At the r2SCAN meta-GGA level, the (10-14) Ba3SrNb2O9 surface (P63/m) (top layer 2 O, then O) shows a surface formation energy of 0.76 J/m2.
According to r2SCAN meta-GGA, the (001) V2W2Mo3 surface (C2/m) (top layer a half-occupied layer of Mo, then V) has a surface formation energy of 3.59 J/m2.
At the r2SCAN meta-GGA level, the (010) TiNb5C5 surface (C2/m) (top layer TiNb5C5, then TiNb5C5) shows a surface formation energy of 1.80 J/m2.
At the r2SCAN meta-GGA level, the (131) CaY5Se6 surface (C2/m) (top layer CaY5Se6, then CaY5Se6) shows a surface formation energy of 0.52 J/m2.
According to r2SCAN meta-GGA, the (101) Mn3Al5 surface (I4/mmm) (top layer a half-occupied layer of Al, then Al and Mn) has a surface formation energy of 1.68 J/m2.
At the r2SCAN meta-GGA level, the (001) SrSn4 surface (Cmcm) (top layer a half-occupied layer of Sn, then Sn and SrSn) shows a surface formation energy of 0.50 J/m2.
According to r2SCAN meta-GGA, the (201) Mn2AlB2 surface (P4/mbm) (top layer B, then Mn) has a surface formation energy of 2.17 J/m2.
According to r2SCAN+rVV10, the (101) Cu2InGaTe4 surface (I-42m) (top layer a half-occupied layer of In, then Te) has a surface formation energy of 0.67 J/m2.
According to r2SCAN meta-GGA, the (110) CsSrF3 surface (Pm-3m) (top layer a half-occupied layer of F, then CsSrF) has a surface formation energy of 0.45 J/m2.
At the r2SCAN+rVV10 level, the (0001) K3As surface (P63/mmc) (top layer K, then KAs) shows a surface formation energy of 0.28 J/m2.
According to r2SCAN meta-GGA, the (130) CaFeOSe surface (Cmc21) (top layer O, then Fe) has a surface formation energy of 0.47 J/m2.
At the r2SCAN meta-GGA level, the (110) Y2Co3Al9 surface (Cmcm) (top layer Al, then YCo2Al5) shows a surface formation energy of 1.68 J/m2.
At the r2SCAN meta-GGA level, the (001) TiBi2 surface (Fddd) (top layer a half-occupied layer of Bi, then Bi) shows a surface formation energy of 0.70 J/m2.
At the r2SCAN meta-GGA level, the (0001) Zr2NiAs2 surface (P63/mmc) (top layer a half-occupied layer of As, then Zr) shows a surface formation energy of 1.89 J/m2.
At the r2SCAN+rVV10 level, the (10-10) BaIn2P2 surface (P63/mmc) (top layer In (out of InP), then P (out of InP) and Ba) shows a surface formation energy of 0.77 J/m2.
According to r2SCAN meta-GGA, the (10-1) UCr5P3 surface (P21/m) (top layer U, then 2 Cr) has a surface formation energy of 1.77 J/m2.